Calculated properties

- trigonal RuInAgH6 (P312), lattice fixed to that of KInRuH6: PBEsol (remark: doubtful: a control may not isolate what it is meant to, or may not be quite as described; without LO-TO splitting) highest phonon wavenumber at q = 0 (without LO–TO splitting) 1739 cm^-1
- Hf4AgGaN2 (P-6m2): r²SCAN average DOS within approximately ±0.2 eV of the Fermi level 0.355 states/eV per atom